Computed values

surface reaction TiCl4* + SiH3* → TiCl3* + SiH3Cl* on the mixed Si/Ti-terminated C54-TiSi2(131) surface (axes a < b < c) | rev-vdW-DF2 (remark: this method puts whole depositions too far uphill) | ΔE_rxn (species adsorbed separately) 0.11 eV